Calculations on Na3NdEr2Te6 (C2/m) with r2SCAN+rVV10 yield an electron mass (along a) of 0.40 m_e, an electron mass (along b) of 0.40 m_e and an electron mass (normal to the ab plane) of 0.62 m_e. Calculations on BiCdSe2Br (C2/m) with r2SCAN+rVV10 yield an electron mass (along b) of 0.17 m_e, an electron mass (at 6° from the normal to the ab plane) of 0.32 m_e and an electron mass (at 6° from a) of 1.7 m_e. With r2SCAN, we obtain for As1 Cd1 Ce1 N1 (P4/nmm, no. 129) an electron mass (in the ab plane) of 7.4 m_e and an electron mass (along c) of 4.5 m_e. With r2SCAN+rVV10, we obtain for Cl2 O3 Sb2 Zn1 (Pnma, no. 62) an electron mass (along c) of 0.83 m_e, an electron mass (along b) of 1.7 m_e and an electron mass (along a) of 2.3 m_e. Calculations on Cu1 In1 O6 Te1 (P42nm, no. 102) with r2SCAN yield an electron mass (in the ab plane) of 3.6 m_e and an electron mass (along c) of 21 m_e. With r2SCAN+rVV10, we obtain for ordered CdTe0.5Se0.5 (I-42d, no. 122) an electron mass (in the ab plane) of 0.10 m_e and an electron mass (along c) of 0.098 m_e. Calculations on Bi4 Pb7 Se13 (C2/m, no. 12) with r2SCAN+rVV10 yield an electron mass (along b) of 0.11 m_e, an electron mass (along a) of 0.16 m_e and an electron mass (normal to the ab plane) of 26 m_e. Calculations on Cr2 Li5 Mn3 O10 (P-1, no. 2) with r2SCAN+U yield an electron mass (at 3° from [110]) of 2.3 m_e, an electron mass (at 4° from [101]) of 9.9 m_e and an electron mass (at 23° from [1−1−1]) of 48 m_e. With r2SCAN, we obtain for Be3 Fr2 S4 (Ibam, no. 72) an electron mass (along b) of 0.44 m_e, an electron mass (along a) of 0.44 m_e and an electron mass (along c) of 0.59 m_e. Calculations on C5H5AgN2O2 (P21/c, no. 14) with r2SCAN+rVV10 yield an electron mass (at 6° from the normal to the ab plane) of 2.6 m_e, an electron mass (at 6° from a) of 3.5 m_e and an electron mass (along b) of 5.0 m_e. Calculations on C2H7AgN6O (P21/c, no. 14) with r2SCAN+rVV10 yield an electron mass (at 16° from a) of 1.6 m_e and an electron mass (at 16° from the normal to the ab plane) of 3.1 m_e. With r2SCAN, we obtain for orthorhombic Zr2WO4(PO4)2 an electron mass (along c) of 1.2 m_e, an electron mass (along b) of 21 m_e and an electron mass (along a) of 30 m_e.